Calculated properties

rev-vdW-DF2 run on pyrrole adsorbed on bare Ir(111), adsorbed as the whole molecule, 0.98 per square nanometre finished: shortest bond from adsorbate C to surface Ir = 2.13 Å